Within r²SCAN+rVV10, one Ar atom in amorphous Si28B24N54C8H10 cell representing SiBCN with 8 at.% H (solute at rest in its lowest-energy site in one amorphous cell, centred 3.02 Å from the nearest atom of the solute-free host, minimum solute–host separation r(Ar–H) = 3.02 Å) (remark: the glass is a bond-switching model) is found to have a harmonic wavenumber of the guest with the glass held still (highest mode) of 40 cm-1 and a harmonic wavenumber of the guest with the glass held still (2nd highest mode) of 30 cm-1.

One CH4 molecule in amorphous Si36O75H6 cell representing SiO2 with one OH per six silicon atoms (solute at rest in its lowest-energy site in one amorphous cell, centred 3.14 Å from the nearest atom of the solute-free host, minimum solute–host separation r(H–O) = 2.69 Å) was studied in r²SCAN+rVV10 (remark: the glass is a bond-switching model), where its harmonic wavenumber of the guest with the glass held still (13th highest mode) equals 90 cm-1.

One CO2 molecule in Si32C16O48H32 supercell representing OSG (SiCOH) with one CH2 bridge per three oxygen bridges (solute at rest in its lowest-energy site in one amorphous cell, centred 2.7 Å from the nearest atom of the solute-free host, minimum solute–host separation r(O–H) = 2.53 Å) was studied in r²SCAN+rVV10 (remark: the glass is a bond-switching model), where its harmonic wavenumber of the guest with the glass held still (7th highest mode) equals 80 cm-1 and its harmonic wavenumber of the guest with the glass held still (8th highest mode) equals 50 cm-1.

One NO molecule in amorphous H12Si108 (a-Si:H, 10 at.% H) (solute at rest in its lowest-energy site in one amorphous cell, centred 2.53 Å from the nearest atom of the solute-free host, minimum solute–host separation r(N–Si) = 2.02 Å) was studied in r²SCAN+rVV10 (remark: a learned potential made the glass; the search can miss sites where the gas takes an electron or reacts; for the intact gas, which may also react with the glass; the gas is partly an ion, which semilocal DFT favours), where its harmonic wavenumber of the guest with the glass held still (highest mode) equals 1470 cm-1, its harmonic wavenumber of the guest with the glass held still (2nd highest mode) equals 370 cm-1, its harmonic wavenumber of the guest with the glass held still (3rd highest mode) equals 240 cm-1, its harmonic wavenumber of the guest with the glass held still (4th highest mode) equals 180 cm-1, its harmonic wavenumber of the guest with the glass held still (5th highest mode) equals 140 cm-1 and its harmonic wavenumber of the guest with the glass held still (6th highest mode) equals 90 cm-1.

One CH4 molecule in SiO2 (amorphous) (saddle point at a single cell's diffusion bottleneck, in an Si8O8 ring, centered 2.02 Å from the closest atom of the guest-free glass, closest contact d(H–O) = 2.14 Å) was studied in r²SCAN+rVV10 (remark: a learned potential made the glass), where its harmonic wavenumber of the guest with the glass held still (13th highest mode) equals 310 cm-1 and its harmonic wavenumber of the guest with the glass held still (14th highest mode) equals 120 cm-1.

Within r²SCAN+rVV10, one NH3 molecule in a-C:H (36 at.% H, C96H54) (at the TS in the bottleneck ring (26 C) of one supercell, centered 1.48 Å from the nearest atom of the undistorted network, nearest contact 1.78 Å (N–H)) (remark: the glass is a bond-switching model; for the intact gas, which may also react with the glass) is found to have a harmonic wavenumber of the guest with the glass held still (highest mode) of 3630 cm-1, a harmonic wavenumber of the guest with the glass held still (2nd highest mode) of 3610 cm-1, a harmonic wavenumber of the guest with the glass held still (3rd highest mode) of 3490 cm-1, a harmonic wavenumber of the guest with the glass held still (4th highest mode) of 1680 cm-1, a harmonic wavenumber of the guest with the glass held still (5th highest mode) of 1670 cm-1 and a harmonic wavenumber of the guest with the glass held still (6th highest mode) of 1180 cm-1.

One He atom in fluorosilicate glass (SiOF) with 7% F (modelled as Si36F8O68) (at one cell's bottleneck, in a ring of 7 Si and 7 O atoms, centred 2.1 Å from the nearest atom of the undisturbed glass, closest contact He to O 2.37 Å, at the transition state) was studied in r²SCAN+rVV10 (remark: the glass is a bond-switching model), where its harmonic wavenumber of the guest with the glass held still (highest mode) equals 410 cm-1 and its harmonic wavenumber of the guest with the glass held still (2nd highest mode) equals 180 cm-1.

One NH3 molecule in amorphous silicon oxycarbide with 9% C and no H (modelled as Si42C10O64) (at one cell's lowest site, centred 2.29 Å from the nearest atom of the undisturbed glass, closest contact N to Si 1.96 Å, at rest) was studied in r²SCAN+rVV10 (remark: the glass is a bond-switching model; for the intact gas, which may also react with the glass), where its harmonic wavenumber of the guest with the glass held still (7th highest mode) equals 780 cm-1, its harmonic wavenumber of the guest with the glass held still (8th highest mode) equals 760 cm-1, its harmonic wavenumber of the guest with the glass held still (9th highest mode) equals 420 cm-1, its harmonic wavenumber of the guest with the glass held still (10th highest mode) equals 220 cm-1, its harmonic wavenumber of the guest with the glass held still (11th highest mode) equals 190 cm-1 and its harmonic wavenumber of the guest with the glass held still (12th highest mode) equals 170 cm-1.

One He atom in phosphosilicate glass (PSG) with P:Si = 1:8 (Si32P4O74 model) (solute at rest in its lowest-energy site in one amorphous cell, centred 2.97 Å from the nearest atom of the solute-free host, minimum solute–host separation r(He–O) = 2.98 Å) was studied in r²SCAN+rVV10 (remark: the glass is a bond-switching model), where its harmonic wavenumber of the guest with the glass held still (highest mode) equals 140 cm-1, its harmonic wavenumber of the guest with the glass held still (2nd highest mode) equals 110 cm-1 and its harmonic wavenumber of the guest with the glass held still (3rd highest mode) equals 70 cm-1.

Within r²SCAN+rVV10, one H2O molecule in Ta3N5 (amorphous) (solute at rest in its lowest-energy site in one amorphous cell, centred 2.33 Å from the nearest atom of the solute-free host, minimum solute–host separation r(H–N) = 2.20 Å) (remark: a learned potential made the glass; for the intact gas, which may also react with the glass) is found to have a harmonic wavenumber of the guest with the glass held still (7th highest mode) of 330 cm-1, a harmonic wavenumber of the guest with the glass held still (8th highest mode) of 290 cm-1 and a harmonic wavenumber of the guest with the glass held still (9th highest mode) of 180 cm-1.

One H2 molecule in AlN (amorphous) (saddle point at a single cell's diffusion bottleneck, in an Al3N3 ring, centered 1.63 Å from the closest atom of the guest-free glass, closest contact d(H–N) = 1.67 Å) was studied in r²SCAN+rVV10 (remark: a learned potential made the glass; for the intact gas, which may also react with the glass), where its harmonic wavenumber of the guest with the glass held still (highest mode) equals 3990 cm-1, its harmonic wavenumber of the guest with the glass held still (2nd highest mode) equals 1650 cm-1, its harmonic wavenumber of the guest with the glass held still (3rd highest mode) equals 1520 cm-1, its harmonic wavenumber of the guest with the glass held still (4th highest mode) equals 1080 cm-1 and its harmonic wavenumber of the guest with the glass held still (5th highest mode) equals 620 cm-1.

Within r²SCAN+rVV10, one H2O molecule in organosilica glass (SiCOH) with equimolar CH3 and Si (model composition Si22C22O33H66) (solute at rest in its lowest-energy site in one amorphous cell, centred 2.51 Å from the nearest atom of the solute-free host, minimum solute–host separation r(H–O) = 2.07 Å) (remark: the glass is a bond-switching model) is found to have a harmonic wavenumber of the guest with the glass held still (highest mode) of 3770 cm-1, a harmonic wavenumber of the guest with the glass held still (2nd highest mode) of 3670 cm-1, a harmonic wavenumber of the guest with the glass held still (3rd highest mode) of 1610 cm-1, a harmonic wavenumber of the guest with the glass held still (4th highest mode) of 510 cm-1, a harmonic wavenumber of the guest with the glass held still (5th highest mode) of 450 cm-1 and a harmonic wavenumber of the guest with the glass held still (6th highest mode) of 410 cm-1.

One HCl molecule in porous organosilicate glass (SiCOH) with two methyl groups to three Si (modelled as Si27C18O45H54) (at one cell's lowest site, centred 2.74 Å from the nearest atom of the undisturbed glass, closest contact H to O 1.79 Å, at rest) was studied in r²SCAN+rVV10 (remark: the glass is a bond-switching model), where its harmonic wavenumber of the guest with the glass held still (highest mode) equals 2490 cm-1, its harmonic wavenumber of the guest with the glass held still (2nd highest mode) equals 620 cm-1, its harmonic wavenumber of the guest with the glass held still (3rd highest mode) equals 480 cm-1, its harmonic wavenumber of the guest with the glass held still (4th highest mode) equals 110 cm-1, its harmonic wavenumber of the guest with the glass held still (5th highest mode) equals 80 cm-1 and its harmonic wavenumber of the guest with the glass held still (6th highest mode) equals 40 cm-1.

One Kr atom in HfO2 (amorphous) (solute at rest in its lowest-energy site in one amorphous cell, centred 0.35 Å from the nearest atom of the solute-free host, minimum solute–host separation r(Kr–O) = 2.79 Å) was studied in r²SCAN+rVV10 (remark: a learned potential made the glass; bonds of the glass change), where its harmonic wavenumber of the guest with the glass held still (highest mode) equals 180 cm-1, its harmonic wavenumber of the guest with the glass held still (2nd highest mode) equals 120 cm-1 and its harmonic wavenumber of the guest with the glass held still (3rd highest mode) equals 90 cm-1.

One CH4 molecule in Si4O5N2 (amorphous) (at one cell's bottleneck, in a ring of 6 Si, 1 N and 5 O atoms, centred 1.97 Å from the nearest atom of the undisturbed glass, closest contact H to N 2.04 Å, at the transition state) was studied in r²SCAN+rVV10 (remark: a learned potential made the glass), where its harmonic wavenumber of the guest with the glass held still (13th highest mode) equals 370 cm-1 and its harmonic wavenumber of the guest with the glass held still (14th highest mode) equals 280 cm-1.

Within r²SCAN+rVV10, one triplet O2 molecule in Al2SiO5 (amorphous) (at one cell's bottleneck, in a ring of 4 Al, 2 Si and 6 O atoms, centred 1.46 Å from the nearest atom of the undisturbed glass, closest contact O to O 2.38 Å, at the transition state) (remark: a learned potential made the glass; the search can miss sites where the gas takes an electron or reacts) is found to have a harmonic wavenumber of the guest with the glass held still (highest mode) of 1450 cm-1, a harmonic wavenumber of the guest with the glass held still (2nd highest mode) of 330 cm-1, a harmonic wavenumber of the guest with the glass held still (3rd highest mode) of 270 cm-1, a harmonic wavenumber of the guest with the glass held still (4th highest mode) of 250 cm-1 and a harmonic wavenumber of the guest with the glass held still (5th highest mode) of 180 cm-1.

Within r²SCAN+rVV10, one CH4 molecule in non-crystalline SiC hydrogenated to 42 at.% H (cell formula Si40C44H60) (at the transition state in the bottleneck of one cell, centered 1.55 Å from the nearest atom of the unperturbed glass, shortest contact H···H 1.59 Å) (remark: the glass is a bond-switching model) is found to have a harmonic wavenumber of the guest with the glass held still (7th highest mode) of 1340 cm-1, a harmonic wavenumber of the guest with the glass held still (8th highest mode) of 1320 cm-1, a harmonic wavenumber of the guest with the glass held still (9th highest mode) of 1310 cm-1, a harmonic wavenumber of the guest with the glass held still (10th highest mode) of 590 cm-1, a harmonic wavenumber of the guest with the glass held still (11th highest mode) of 440 cm-1 and a harmonic wavenumber of the guest with the glass held still (12th highest mode) of 360 cm-1.

Within r²SCAN+rVV10, one Kr atom in Si3N4 (amorphous) (TS geometry, diffusion bottleneck of a single cell, ring with 5 Si and 5 N, center 1.04 Å from the nearest atom of the guest-free host, shortest contact d(Kr–Si) = 2.20 Å) (remark: a learned potential made the glass; bonds of the glass change) is found to have a harmonic wavenumber of the guest with the glass held still (highest mode) of 330 cm-1 and a harmonic wavenumber of the guest with the glass held still (2nd highest mode) of 260 cm-1.

One H2O molecule in amorphous Zr2Al2O7 (at one cell's lowest site, centred 2.37 Å from the nearest atom of the undisturbed glass, closest contact H to O 1.56 Å, at rest) was studied in r²SCAN+rVV10 (remark: a learned potential made the glass; for the intact gas, which may also react with the glass), where its harmonic wavenumber of the guest with the glass held still (highest mode) equals 3450 cm-1, its harmonic wavenumber of the guest with the glass held still (2nd highest mode) equals 2930 cm-1, its harmonic wavenumber of the guest with the glass held still (3rd highest mode) equals 1690 cm-1, its harmonic wavenumber of the guest with the glass held still (4th highest mode) equals 1040 cm-1, its harmonic wavenumber of the guest with the glass held still (5th highest mode) equals 790 cm-1 and its harmonic wavenumber of the guest with the glass held still (6th highest mode) equals 660 cm-1.

Within r²SCAN+rVV10, one HCl molecule in organosilicate glass (SiCOH) with CH3/Si = 1/3 (Si30C10O55H30 model) (solute at rest in its lowest-energy site in one amorphous cell, centred 2.93 Å from the nearest atom of the solute-free host, minimum solute–host separation r(H–O) = 1.93 Å) (remark: the glass is a bond-switching model) is found to have a harmonic wavenumber of the guest with the glass held still (highest mode) of 2700 cm-1, a harmonic wavenumber of the guest with the glass held still (2nd highest mode) of 460 cm-1, a harmonic wavenumber of the guest with the glass held still (3rd highest mode) of 400 cm-1, a harmonic wavenumber of the guest with the glass held still (4th highest mode) of 100 cm-1, a harmonic wavenumber of the guest with the glass held still (5th highest mode) of 70 cm-1 and a harmonic wavenumber of the guest with the glass held still (6th highest mode) of 50 cm-1.

One NH3 molecule in hydrogenated amorphous silicon carbonitride (SiCN:H) with 39% H (modelled as Si36N22C28H54) (at one cell's lowest site, centred 2 Å from the nearest atom of the undisturbed glass, closest contact N to H 1.90 Å, at rest) was studied in r²SCAN+rVV10 (remark: the glass is a bond-switching model), where its harmonic wavenumber of the guest with the glass held still (7th highest mode) equals 400 cm-1, its harmonic wavenumber of the guest with the glass held still (8th highest mode) equals 330 cm-1, its harmonic wavenumber of the guest with the glass held still (9th highest mode) equals 240 cm-1, its harmonic wavenumber of the guest with the glass held still (10th highest mode) equals 200 cm-1, its harmonic wavenumber of the guest with the glass held still (11th highest mode) equals 130 cm-1 and its harmonic wavenumber of the guest with the glass held still (12th highest mode) equals 110 cm-1.

Within r²SCAN+rVV10, one He atom in amorphous sp²-bonded BN (at one cell's lowest site, centred 3 Å from the nearest atom of the undisturbed glass, closest contact He to B 3.00 Å, at rest) (remark: the glass is a bond-switching model) is found to have a harmonic wavenumber of the guest with the glass held still (highest mode) of 120 cm-1 and a harmonic wavenumber of the guest with the glass held still (2nd highest mode) of 60 cm-1.

One Ne atom in amorphous HfSiO4 (at one cell's bottleneck, in a ring of 3 Hf, 4 Si and 7 O atoms, centred 1.46 Å from the nearest atom of the undisturbed glass, closest contact Ne to O 2.32 Å, at the transition state) was studied in r²SCAN+rVV10 (remark: a learned potential made the glass; the top is approximate, as no saddle converged), where its harmonic wavenumber of the guest with the glass held still (highest mode) equals 340 cm-1 and its harmonic wavenumber of the guest with the glass held still (2nd highest mode) equals 140 cm-1.

Within r²SCAN+rVV10, one CO2 molecule in BPSG with an atomic ratio B:P:Si = 3:2:14 (modeled as Si28B6P4O75) (at rest in the lowest-energy site of one cell, centered 2.8 Å from the nearest atom of the pristine glass, shortest O–O contact 2.78 Å) (remark: the glass is a bond-switching model) is found to have a harmonic wavenumber of the guest with the glass held still (highest mode) of 2420 cm-1, a harmonic wavenumber of the guest with the glass held still (2nd highest mode) of 1360 cm-1, a harmonic wavenumber of the guest with the glass held still (3rd highest mode) of 630 cm-1, a harmonic wavenumber of the guest with the glass held still (4th highest mode) of 620 cm-1, a harmonic wavenumber of the guest with the glass held still (5th highest mode) of 180 cm-1 and a harmonic wavenumber of the guest with the glass held still (6th highest mode) of 140 cm-1.

One Ne atom in ZrO2 (amorphous) (saddle point at a single cell's diffusion bottleneck, in an Zr5O5 ring, centered 1.61 Å from the closest atom of the guest-free glass, closest contact d(Ne–O) = 2.12 Å) was studied in r²SCAN+rVV10 (remark: a learned potential made the glass; bonds of the glass change), where its harmonic wavenumber of the guest with the glass held still (highest mode) equals 440 cm-1 and its harmonic wavenumber of the guest with the glass held still (2nd highest mode) equals 340 cm-1.

One CH4 molecule in amorphous Si40O40N18C10H14 cell representing SiOCN with 11 at.% H (at one cell's bottleneck, in a ring of 9 Si, 2 C, 4 N and 3 O atoms, centred 1.66 Å from the nearest atom of the undisturbed glass, closest contact H to H 1.79 Å, at the transition state) was studied in r²SCAN+rVV10 (remark: the glass is a bond-switching model), where its harmonic wavenumber of the guest with the glass held still (highest mode) equals 3270 cm-1, its harmonic wavenumber of the guest with the glass held still (2nd highest mode) equals 3180 cm-1, its harmonic wavenumber of the guest with the glass held still (3rd highest mode) equals 3140 cm-1, its harmonic wavenumber of the guest with the glass held still (4th highest mode) equals 3020 cm-1, its harmonic wavenumber of the guest with the glass held still (5th highest mode) equals 1580 cm-1 and its harmonic wavenumber of the guest with the glass held still (6th highest mode) equals 1550 cm-1.

Within r²SCAN+rVV10, one Ne atom in amorphous TiO2 (at one cell's bottleneck, in a ring of 5 Ti and 5 O atoms, centred 1.34 Å from the nearest atom of the undisturbed glass, closest contact Ne to O 2.27 Å, at the transition state) (remark: a learned potential made the glass; bonds of the glass change; the top is approximate, as no saddle converged) is found to have a harmonic wavenumber of the guest with the glass held still (highest mode) of 350 cm-1 and a harmonic wavenumber of the guest with the glass held still (2nd highest mode) of 260 cm-1.

Within r²SCAN+rVV10, one Kr atom in Si46N32C26H28 model of a-SiCN:H at 21 at% H (solute at rest in its lowest-energy site in one amorphous cell, centred 2.36 Å from the nearest atom of the solute-free host, minimum solute–host separation r(Kr–H) = 2.42 Å) (remark: the glass is a bond-switching model; bonds of the glass change; counted from a lower form of the glass) is found to have a harmonic wavenumber of the guest with the glass held still (highest mode) of 80 cm-1, a harmonic wavenumber of the guest with the glass held still (2nd highest mode) of 50 cm-1 and a harmonic wavenumber of the guest with the glass held still (3rd highest mode) of 30 cm-1.

One H2 molecule in MgSiO3 (amorphous) (at one cell's bottleneck, in a ring of 2 Mg, 2 Si and 4 O atoms, centred 1.8 Å from the nearest atom of the undisturbed glass, closest contact H to Mg 1.86 Å, at the transition state) was studied in r²SCAN+rVV10 (remark: a learned potential made the glass; a lower path may be missing), where its harmonic wavenumber of the guest with the glass held still (highest mode) equals 4370 cm-1, its harmonic wavenumber of the guest with the glass held still (2nd highest mode) equals 1190 cm-1, its harmonic wavenumber of the guest with the glass held still (3rd highest mode) equals 1040 cm-1, its harmonic wavenumber of the guest with the glass held still (4th highest mode) equals 810 cm-1 and its harmonic wavenumber of the guest with the glass held still (5th highest mode) equals 420 cm-1.